First-principles data

Q: What does HSE06 (relaxed in HSE06) give for hydrogen interstitial (H_i) in amorphous In-W oxide with In:W = 5:1 (remark: a learned potential made the glass; not checked against measurements; leaves out levels buried in the valence band)?
A: The standard deviation over sites of the occupied Kohn-Sham defect level, charge -1, hydroxyl beside two trapped electrons is 0.22 eV.

Q: What does DD-PBE0 give for H_O in a-InGeO (In:Ge = 5:1) (remark: a learned potential made the glass; not checked against measurements; leaves out levels buried in the valence band; some of its traps are shallow in r2SCAN, and may ionise in a larger cell)?
A: The standard deviation over sites of the occupied Kohn-Sham defect level, charge -1 is 0.40 eV.